Computed values

At the OFR2 level, Mo2As2P (Imm2) (remark: doubtful: it includes the strain energy of another functional's geometry) shows a ΔE$_{f}$ of -0.32 eV atom⁻¹.
According to r2SCAN, monoclinic Nb$_{3}$W$_{2}$ (C2/m, no. 12) has an electronic density of states near the Fermi level (within about 0.4 eV) of 0.817 states/eV per atom.
According to SevenNet-0 (machine-learned potential), Ta at the Ti position (3-fold site) in monoclinic Ti$_{2}$CoAl (Cm, no. 8) (substituted fraction x = 1/18) has an energy of substitution of 0.35 eV.
According to r2SCAN, neutral antisite Bi on the Te sublattice (site 2 of 2) in rhombohedral Sc$_{8}$Bi$_{3}$AsTe$_{4}$ (R$\bar{3}$m, no. 166) (cell size N$_{atoms}$ = 32) has a mean radial shift ⟨Δr⟩ of the defect's first neighbours (negative if inward) of -0.007 Å and a largest displacement of a host atom of 0.024 Å.
At the r2SCAN+rVV10 level, Pd at the Ge position in rhombohedral GeBi$_{2}$Te$_{4}$ (R$\bar{3}$m, no. 166) (substituted fraction x = 1/4) shows a total spin moment m$_{s}$ of the cell of 2 Bohr magnetons and a max. atomic spin moment m$_{s}$ of 0.625 Bohr magnetons.
At the PET-OMAD-S (machine-learned potential) level, cubic LiZrRhSn (F$\bar{4}$3m, no. 216) shows a polycrystalline longitudinal sound velocity of 5.044 km/s, a speed of sound (shear waves, polycrystal) of 2.716 km/s and a Debye temperature from elastic constants of 355.3 K.
At the PBEsol level, the (001) surface of PuSb (Fm-3m) (12.3 Å film) shows a net magnetization of 2.52 μB/atom.
According to optB86b-vdW, Ge substituting for Sn (site 2 of 3) in Ca2AgZn3Sn4 (C222) (1 in 12) has an electronic density of states near the Fermi level (within about 0.4 eV) of 0.264 states/eV per atom.
According to PBEsol, NaCuS (Cmcm) has a calculated band gap of 0.32 eV.
At the HSE06 level, a neutral Mg interstitial in MgCd5Te6 (P2) (24-atom cell) shows a calculated width of the largest electronic gap close to E$_{F}$ of 1.521 eV and a calculated gap between the highest occupied and lowest unoccupied levels of 0.000 eV.
At the r2SCAN+rVV10 level, monoclinic CaMnF$_{6}$ (C2/m, no. 12) shows a max. atomic spin moment m$_{s}$ of 2.551 Bohr magnetons.
According to MACE-MPA-0 (machine-learned potential), As at the Te position (site 3 of 5) in a sheet of In$_{2}$Ga$_{4}$Te$_{5}$Se (substituted fraction x = 1/15) has an energy of substitution of 0.63 eV.
According to r2SCAN, a neutral vacancy on the O sublattice (site 2 of 4) in orthorhombic Cd$_{2}$BiAsO$_{6}$ (Cmc2$_{1}$, no. 36) (40-atom supercell, referenced to the pure elements) has an E$_{f}$ of 2.40 eV.
According to PBEsol, Nb2V3Fe (R-3m) has an electronic density of states near the Fermi level (within about 0.4 eV) of 1.049 states/eV per atom.
At the LDA level, a neutral interstitial C atom in orthorhombic Ti$_{3}$Pd$_{5}$ (Ibam, no. 72) (cell size N$_{atoms}$ = 32) shows an electronic density of states near the Fermi level (within about 0.4 eV) of 0.769 states/eV per atom.
At the r2SCAN level, neutral antisite Co on the Ti sublattice (next to 10 Al and 2 Co) in monoclinic Ti$_{3}$CoAl$_{8}$ (P2/m, no. 10) (24-atom supercell, referenced to the pure elements) shows an E$_{f}$ of 1.43 eV.
According to PBEsol, Ge at the P position (next to 2 Nb and 4 Ta) in triclinic TaNbAsP (P1, no. 1) (substituted fraction x = 1/12) has an energy of substitution of 1.74 eV.
At the PBEsol level, trigonal Fe$_{2}$Ni$_{7}$(0001) surface (P$\bar{3}$1m, no. 162) (12.0-Å-thick slab) shows a surface energy of 2.19 J/m2.
At the r2SCAN+SOC level, tetragonal MgLaSn(100) surface (P4/nmm, no. 129) (9.2-Å-thick slab) shows a surface energy of 0.96 J/m2.
At the BEEF-vdW level, a (110) film of TiVCoAl (about 8 Å thick) shows a net magnetization of 0.70 μB/atom.
According to HSE06, orthorhombic In$_{4}$AlAs$_{2}$Sb$_{3}$ (Imm2, no. 44) has a calculated band gap of 0.46 eV.
At the PBEsol level, tetragonal Mn$_{2}$GaGe(100) surface (I4mm, no. 107) (4.1-Å-thick slab) (remark: doubtful) shows a ⟨d$_{NN}$⟩ of 2.501 Å, a distance between the top and bottom atomic planes of the slab of 3.970 Å and a shortest nearest-neighbor distance of 2.387 Å.
According to MACE-MPA-0 (machine-learned potential), tetragonal NaGaSe$_{2}$ (I$\bar{4}$2d, no. 122) has a bulk elastic modulus of 28 GPa.
According to HSE06, orthorhombic HgGeSe(110) surface (Pmn2$_{1}$, no. 31) (16.6-Å-thick slab) has an ionization potential (IP) of 4.67 eV.
According to HSE06, orthorhombic Ba$_{2}$SeTe(010) surface (Pmmn, no. 59) (13.5-Å-thick slab) has a CBM depth below vacuum of 2.24 eV.
According to PBEsol, Mg substituting for Na (site 3 of 3) in Na3InCl6 (R3) (1 in 9) has a total spin moment m$_{s}$ of the cell of 1 Bohr magnetons and a max. atomic spin moment m$_{s}$ of 0.387 Bohr magnetons.
According to r2SCAN, a neutral Mg-on-Rh antisite in MgRhCo2C (P4/mmm) (30-atom cell) has an electronic density of states near the Fermi level (within about 0.4 eV) of 0.536 states/eV per atom, a spin polarization near the Fermi level of -17.99 %, a total spin moment m$_{s}$ of the cell of 13.07 Bohr magnetons and a max. atomic spin moment m$_{s}$ of 1.347 Bohr magnetons.
At the PBEsol+DMFT level, tetragonal FeCoNi$_{2}$Pt$_{4}$ (I4/mmm, no. 139) shows a maximum PM-phase persistent d-shell moment of 2.942 Bohr magnetons and an instantaneous d-shell moment (maximum over sites) of 3.099 Bohr magnetons.
According to r2SCAN, Au at the Cu position (next to 7 Cu, 2 Ni and 3 Zn) in triclinic NiCu$_{7}$Zn$_{4}$ (P$\bar{1}$, no. 2) (substituted fraction x = 1/14) has an electronic density of states near the Fermi level (within about 0.4 eV) of 0.326 states/eV per atom.
At the r2SCAN level, the (100) surface plane of orthorhombic ferric arsenate (FeAsO$_{4}$) (Pmn2$_{1}$, no. 31) (8.7-Å-thick slab) (remark: not the ground state) shows a CBM depth below vacuum of 6.51 eV.
At the LDA level, monoclinic Ag$_{4}$CuNiAl$_{2}$Te$_{8}$ (C2, no. 5) shows a calculated band gap of 0.00 eV.
At the WC level, the (100) surface plane of monoclinic hafnia (HfO$_{2}$) (C2/m, no. 12) (10.3-Å-thick slab) shows a calculated band gap of 4.23 eV. In the lab, bulk HfO2 (phase not stated) shows a band gap of 5.9 eV.